Simulation summary

DFT-r2SCAN predicts that Al<sub>8</sub>YZr<sub>3</sub> (space group R3m, no. 160) has a unit-cell edge length a of 5.361 Å, a unit cell dimension c of 26.33 Å, a mass density of 4.397 g/cm^3 and an average nearest-neighbor distance ⟨d<sub>NN</sub>⟩ of 2.815 Å.